At the r²SCAN+D4 level, C14H18Br2At2N2 (P-1, No. 2) shows a calculated E_gap of 2.64 eV. At the HSE06 hybrid DFT level, Pt2Al3 (P-3m1, No. 164) (+2.4% strain applied along the [0001] axis) shows a calculated E_gap of 0.00 eV.